4H-silicon carbide (P6_3mc), Er on the Si site (Er(Si)), +1 charge state with 2 unpaired electrons, at the Si k site of the 4H polytype by r²SCAN (remark: rough, as its electronic state depends on the k-points; sensitive to a small gap between the defect's levels) -> on-site force constant of Er (softest direction) 15.6 eV/Å², on-site force constant of Er (intermediate direction) 18.0 eV/Å², on-site force constant of Er (stiffest direction) 20.2 eV/Å²